DFT results

Q: What does r²SCAN give for the Ca-Rh-In compound CaRhIn5 (P4/mmm, tetragonal)?
A: The Im ε_inter at ħω = 3 eV is 11 and the Im ε_inter at ħω = 5 eV is 5.0.